Computed values

## tetragonal SrSnO3 in I4/mcm
DD-r2SCANH with spin-orbit coupling results
offset of the lowest direct gap above the band gap computed with DD-r²SCANH: 0.03 eV